DFT results

When InGaAlBP4 (I-4) is calculated with GFN1-xTB (tight binding), the volume per atom is 20.0 Å³/atom.